Computed values

With hybrid DFT (HSE06), we obtain for MgSc3In2 [P4/mmm] a calculated electronic band gap of 0.00 eV. Calculations on SnRb2BrCl5 [I4mm, #107] with hybrid DFT (HSE06) yield a calculated electronic band gap of 3.63 eV.